* TiNi$_3$Si$_3$Ge (Pm), lattice fixed to that of TiPt$_3$Si$_3$Ge: DFT-PBE computed band gap 0.0 eV
* Ca$_3$Hg$_2$ (P4/mbm), +1.5% isotropic strain within the (110) plane: DFT-PBE strain along the (110) plane normal -1.430 %